With MACE-MPA-0+D3(BJ) (machine-learned potential), we obtain for ordered Ge0.5Si0.5S2 [I-4] a volume of 22.3 Å³ per atom.
With PBE+D3(BJ), we obtain for berndtite (stannic sulfide) [P-3m1] (+2.4% isotropic strain within the (0001) plane) a volume of 23.0 Å³ per atom.
Calculations on FeCoPdNi [Pmmm] (+1.5% biaxial strain in the (100) plane) with EAM (force field) yield a volume of 12.4 Å³ per atom.
With PET-OMAD-S (machine-learned potential), we obtain for W2Si3C5 [I-4m2] (-3% isotropic strain within the (001) plane) a volume of 10.9 Å³ per atom.